crystal, symmetry, case, functional, calculated band-gap energy [eV], lab value
ZnSnP2, P-4m2, at 8 GPa, HSE, 1.6, "ZnSnP2 (chalcopyrite, I-42d) at ambient pressure: band gap 1.45 eV"
Zn4SSe2Te, Pmm2, -, MS0, 1.5, -
rock-salt InAs, -, on the lattice of InP, HISS, 0.0, unstrained InAs (F-43m): band gap 0.35 eV (bulk)
FrRbAg2Te2, P-3m1, +1.12% shear strain between [11-20] and [1-100], r²SCAN, 0.8, -